DFT results

The C_O defect in polar orthorhombic ZrO2 (4a (0.13, 0.43, 0.36)) was studied in r2SCAN with HSE06 band edges (remark: further charges may be stable), where its (+1/−1) CTL above the VBM equals 2.97 eV, its (+1/−1) CTL below the CBM equals 2.53 eV, its (−1/−2) CTL above the VBM equals 3.26 eV and its (−1/−2) CTL below the CBM equals 2.24 eV.
Within r2SCAN with HSE06 band edges, the Sn_Be defect in SnBeAg2S4 [I-4] (remark: further charges may be stable) is found to have a (+2/0) CTL above the VBM of 1.18 eV and a (+2/0) CTL below the CBM of 0.89 eV.
The Ga_Sc defect in GaScCu2O4 [P-3m1] was studied in r2SCAN with HSE06 band edges, where its (+1/0) CTL above the VBM equals 0.13 eV and its (+1/0) CTL below the CBM equals 2.39 eV.
The V_S defect in GaPSeS3 [P1] (1a (0.36, 0.86, 0.26)) was studied in DD-RSH-CAM, where its (−1/−2) CTL above the VBM equals 2.93 eV and its (−1/−2) CTL below the CBM equals 0.74 eV.
The Pr_Cd defect in ordered Mg0.25Cd0.5Zn0.25Se [I-4] (crystallographic site 2c, frac. coords. [0, 0.5, 0.25]) was studied in r2SCAN+rVV10 with HSE06 band edges (remark: further charges may be stable; 4f levels left out), where its (+1/0) CTL above the VBM equals 2.20 eV and its (+1/0) CTL below the CBM equals 0.03 eV.
The Zn_Al–V_Al center in wurtzite AlN [P6_3mc] was studied in PBE0 (remark: Zn_Al–v_Al(-4) may not be converged; Zn_Al–v_Al can rearrange into a lower defect), where its (−3/−4) CTL above the VBM equals 3.88 eV.
Within r2SCAN+rVV10 with HSE06 band edges, the Gd_Ag defect in ScAgBaSe3 [P2_1/m] (remark: further charges may be stable; 4f levels left out) is found to have a (+2/+1) CTL above the VBM of 1.30 eV, a (+2/+1) CTL below the CBM of 0.11 eV, a (+1/0) CTL above the VBM of 1.39 eV and a (+1/0) CTL below the CBM of 0.03 eV.
Within r2SCAN+rVV10 with HSE06 band edges, the V_H defect in C28H22N2O18Sm2 [P-1] (2i site at (0.43, 0.39, 0.93)) (remark: 4f levels left out) is found to have a (0/−1) CTL above the VBM of 2.99 eV and a (0/−1) CTL below the CBM of 1.07 eV.
The Ag_i defect in AgInS2O8 [C2/m] was studied in DD-RSH-CAM, where its (+1/−1) CTL above the VBM equals 5.27 eV and its (+1/−1) CTL below the CBM equals 1.81 eV.
The V_Hf defect in Hf2ON2 [I4/mmm] was studied in r2SCAN with HSE06 band edges (remark: further charges may be stable), where its (+4/+2) CTL above the VBM equals 0.33 eV, its (+4/+2) CTL below the CBM equals 2.69 eV, its (+2/−3) CTL above the VBM equals 1.30 eV, its (+2/−3) CTL below the CBM equals 1.73 eV, its (−3/−4) CTL above the VBM equals 1.65 eV and its (−3/−4) CTL below the CBM equals 1.37 eV.
Within DD-RSH-CAM, the Al_Hf defect in cubic Hf3N4 is found to have a (+1/−1) CTL above the VBM of 0.12 eV and a (+1/−1) CTL below the CBM of 1.75 eV.
Within HSE06 hybrid DFT, the Ta_Hf–Y_Hf center in monoclinic HfO2 [P2_1/c] is found to have a (+1/0) CTL above the VBM of 0.29 eV, a (+1/0) CTL below the CBM of 5.40 eV, a (0/−1) CTL above the VBM of 4.78 eV, a (0/−1) CTL below the CBM of 0.91 eV, a (−1/−2) CTL above the VBM of 5.39 eV and a (−1/−2) CTL below the CBM of 0.30 eV.
The V_F defect in AlF3 [Pm-3m] was studied in r2SCAN with HSE06 band edges (remark: The perfect crystal gains by a distortion that a defect or a carrier set off in another calculation, so it is probably unstable at 0 K, and these numbers are for the undistorted form), where its (+1/0) CTL above the VBM equals 6.98 eV, its (+1/0) CTL below the CBM equals 3.14 eV, its (0/−1) CTL above the VBM equals 7.70 eV and its (0/−1) CTL below the CBM equals 2.41 eV.
Within DD-RSH-CAM, the V_H defect in C7H14N2O4 [P-1] is found to have a (+1/0) CTL above the VBM of 2.29 eV, a (+1/0) CTL below the CBM of 5.95 eV, a (0/−1) CTL above the VBM of 3.80 eV and a (0/−1) CTL below the CBM of 4.44 eV.
F on Se's site in Cu2CdGeSe4 [Pmn21] (site 4b at 0.23 0.85 0.86) was studied in r2SCAN with HSE06 band edges, where its (+1/−1) CTL above the VBM equals 0.76 eV and its (+1/−1) CTL below the CBM equals 0.17 eV.
O vacancy in SrMgB2O5 [P21/c] (site 4e at 0.15 0.62 0.87) was studied in r2SCAN with HSE06 band edges, where its (+2/0) CTL above the VBM equals 3.37 eV, its (+2/0) CTL below the CBM equals 3.26 eV, its (0/−1) CTL above the VBM equals 6.11 eV, its (0/−1) CTL below the CBM equals 0.51 eV, its (−1/−2) CTL above the VBM equals 6.31 eV and its (−1/−2) CTL below the CBM equals 0.32 eV.
Interstitial H in PbB4O7 [Pmn21] was studied in HSE06 hybrid DFT, where its (+1/−1) CTL above the VBM equals 4.15 eV and its (+1/−1) CTL below the CBM equals 1.48 eV.
Within HSE06 hybrid DFT, the V_O defect in ZrBaO3 [R-3c] (remark: further charges may be stable) is found to have a (+2/+1) CTL above the VBM of 3.28 eV, a (+2/+1) CTL below the CBM of 1.42 eV, a (+1/0) CTL above the VBM of 4.23 eV and a (+1/0) CTL below the CBM of 0.47 eV.
Mg on La's site in La3CuSnSe7 [P63] was studied in r2SCAN+rVV10 with HSE06 band edges (remark: further charges may be stable), where its (0/−1) CTL above the VBM equals 0.48 eV and its (0/−1) CTL below the CBM equals 1.70 eV.
Within HSE06 hybrid DFT, the H_i defect in CaSe2O5 [Pbca] is found to have a (+1/0) CTL above the VBM of 2.56 eV, a (+1/0) CTL below the CBM of 2.34 eV, a (0/−1) CTL above the VBM of 3.24 eV and a (0/−1) CTL below the CBM of 1.66 eV.
Within DD-RSH-CAM, O on F's site in C15H13F [Cc] is found to have a (+1/0) CTL above the VBM of 0.78 eV, a (+1/0) CTL below the CBM of 5.05 eV, a (0/−1) CTL above the VBM of 3.50 eV and a (0/−1) CTL below the CBM of 2.32 eV.
Within r2SCAN+rVV10 with HSE06 band edges, O vacancy in alpha-PbO [P4/nmm] (remark: further charges may be stable) is found to have a (+2/0) CTL above the VBM of 1.35 eV and a (+2/0) CTL below the CBM of 0.54 eV.
The Sr_i defect in Cu2SrO2 [I4_1/amd] was studied in r2SCAN with HSE06 band edges (remark: further charges may be stable), where its (+2/+1) CTL above the VBM equals 2.50 eV, its (+2/+1) CTL below the CBM equals 0.69 eV, its (+1/0) CTL above the VBM equals 2.66 eV and its (+1/0) CTL below the CBM equals 0.53 eV.
The V_B defect in YBO2Se [Cmc2_1] was studied in r2SCAN with HSE06 band edges (remark: further charges may be stable), where its (+1/−1) CTL above the VBM equals 0.72 eV, its (+1/−1) CTL below the CBM equals 2.56 eV, its (−1/−3) CTL above the VBM equals 1.93 eV and its (−1/−3) CTL below the CBM equals 1.35 eV.